Simulation summary

crystal & functional & remark & result \\
\hline
RbErO2(0001) [R-3m]/6H SiC(0001)B interface & r2SCAN+rVV10 & - & interfacial work of separation 0.58 J/m^2; shortest interatomic distance across the interface 3.11 Å; dipole-induced potential shift at the interface -3.04 eV \\
PdSb2(111) [Pa-3]/Bi(0001) [R-3m] interface & r2SCAN+rVV10 & the work of separation and contact potential missed their lab checks & interfacial work of separation 0.87 J/m^2; ΔΦ (film relative to the substrate) 0.44 eV \\
GeO2(10-10) [P3121]/InGaN2(010) [Pmc21] [wurtzite (10-10)] interface & r2SCAN+rVV10 & - & interfacial work of separation 1.79 J/m^2; dipole-induced potential shift at the interface 0.76 eV \\
NbAs(001) [I41md]/CoAsS(010) [Pca21] interface & r2SCAN+rVV10 & this method failed a lab check: work of separation & interfacial work of separation 1.47 J/m^2 \\